Calculated properties

tetragonal La3Ni4O2P4 [I4/mmm], F at an interstitial site | r2SCAN meta-GGA | effective volume of one added fluorine atom 19.4 Å³ | F-induced change in net cell magnetic moment (one atom added) 0.00 μ_B